Computed values

| Compound | Symmetry | Functional | Magnetic moment [μB/atom] |
|---|---|---|---|
| trigonal RbSc(SO4)2 | P-3m1, trigonal | r²SCAN | 0.00 |
| Sc3NbFe2Si4 | Cm | r²SCAN | 0.00 |
| tetragonal CaLa4As2Te | I4/mcm, tetragonal | PBE | 0.06 |
| orthorhombic Li6AlSb3 | Imm2, orthorhombic | r²SCAN+rVV10 | 0.00 |
| trigonal CsZr2F9 | P321, trigonal | PBE | 0.00 |
| tetragonal TlMn2Te2 | I4/mmm, tetragonal | r²SCAN | 0.00 |
| tetragonal Ta4WOsB4 | P4/m, tetragonal | PBE | 0.00 |
| triclinic Co2O(PO4) | P-1, triclinic | r²SCAN+U | 0.12 |